| compound | case | method | remark | result |
|---|---|---|---|---|
| gaseous Ga(SiH3)3 | name: tris(silyl)gallium | PBE0-D3(BJ)//ωB97X-D3(BJ) | not checked against measurements | vertical ionization energy 8.89 eV; adiabatic ionization energy 8.10 eV; vertical electron affinity 1.18 eV; adiabatic electron affinity 1.48 eV; anion vertical detachment energy 1.98 eV |
| gaseous i-C3F7OCH3 | name: heptafluoroisopropyl methyl ether | r2SCAN-D4//ωB97X-D3(BJ) | this method's mean absolute error is over its lab check's limit | vertical ionization energy 11.22 eV |
| gaseous TaH2Cl | name: chlorodihydridotantalum | r2SCAN-D4//ωB97X-D3(BJ) | not checked against measurements | vertical ionization energy 8.08 eV; adiabatic ionization energy 7.74 eV; vertical electron affinity 0.97 eV |
| gaseous CHF2CF2CHF2 | name: 1,1,2,2,3,3-hexafluoropropane | ωB97M-V//ωB97X-D3(BJ) | probably too low, as the hole spreads too widely | vertical ionization energy 12.53 eV |
| gaseous GeMe2(iPr) | name: isopropyldimethylgermanium | PBE0-D3(BJ)//ωB97X-D3(BJ) | not checked against measurements | vertical ionization energy 7.08 eV; adiabatic ionization energy 6.15 eV; vertical electron affinity 0.47 eV; adiabatic electron affinity 1.20 eV; anion vertical detachment energy 1.69 eV |
| gaseous Ti(SiCl3)Cl3 | name: trichloro(trichlorosilyl)titanium | PBE0-D3(BJ)//ωB97X-D3(BJ) | not checked against measurements | vertical ionization energy 9.66 eV; adiabatic ionization energy (the cation is rearranged) 7.56 eV; vertical electron affinity 2.61 eV; adiabatic electron affinity 3.25 eV; anion vertical detachment energy 3.66 eV |
| gaseous SiHClBrI | name: bromochloroiodosilane | PBE0-D3(BJ)//ωB97X-D3(BJ) | - | vertical ionization energy 9.83 eV; adiabatic ionization energy 9.60 eV |
| gaseous ZnH(SH) | name: hydrido(sulfanyl)zinc | CCSD(T)//ωB97X-D3(BJ) | not checked against measurements | vertical ionization energy 9.75 eV; adiabatic ionization energy 9.61 eV; adiabatic electron affinity 0.10 eV; anion vertical detachment energy 1.02 eV |
| gaseous PbCl3 | name: lead trichloride | CCSD(T)//ωB97X-D3(BJ) | not checked against measurements | vertical ionization energy 9.94 eV; adiabatic ionization energy 9.20 eV; vertical electron affinity 4.27 eV; adiabatic electron affinity 4.87 eV; anion vertical detachment energy 5.21 eV |
| gaseous AlFI | name: fluoroiodoaluminium | B2GP-PLYP-D3(BJ)//ωB97X-D3(BJ) | not checked against measurements | vertical ionization energy 8.54 eV; vertical electron affinity 1.77 eV; adiabatic electron affinity 2.32 eV; anion vertical detachment energy 2.73 eV |
| gaseous SnMe3(CF3) | name: trimethyl(trifluoromethyl)tin | B2GP-PLYP-D3(BJ)//ωB97X-D3(BJ) | not checked against measurements | vertical ionization energy 10.27 eV; adiabatic ionization energy 9.02 eV |
| gaseous CHFCl2 | name: dichlorofluoromethane | B2GP-PLYP-D3(BJ)//ωB97X-D3(BJ) | - | vertical ionization energy 11.75 eV; adiabatic ionization energy 11.26 eV |
| gaseous GeCl4(NH3) | name: amminetetrachlorogermanium | ωB97M-V//ωB97X-D3(BJ) | not checked against measurements | vertical ionization energy 10.81 eV; vertical electron affinity 0.59 eV; adiabatic electron affinity (the anion is in loosely held pieces) 2.03 eV; anion vertical detachment energy (the anion is in loosely held pieces) 3.70 eV |
| gaseous MoCp2(OH) | name: bis(cyclopentadienyl)(hydroxo)molybdenum | B2GP-PLYP-D3(BJ)//ωB97X-D3(BJ) | not checked against measurements | vertical ionization energy 5.57 eV; adiabatic ionization energy 5.45 eV; adiabatic electron affinity 0.87 eV; anion vertical detachment energy 1.14 eV |
| gaseous SnHEt | name: ethylhydridotin | ωB97M-V//ωB97X-D3(BJ) | not checked against measurements | vertical ionization energy 8.19 eV; adiabatic ionization energy 7.84 eV; vertical electron affinity 0.88 eV; adiabatic electron affinity 0.95 eV; anion vertical detachment energy 0.97 eV |
| gaseous GaMe(NiPr2) | name: (diisopropylamido)(methyl)gallium | B2GP-PLYP-D3(BJ)//ωB97X-D3(BJ) | not checked against measurements | vertical ionization energy 6.92 eV; adiabatic ionization energy 5.42 eV; vertical electron affinity 0.69 eV; adiabatic electron affinity 1.19 eV; anion vertical detachment energy 1.50 eV |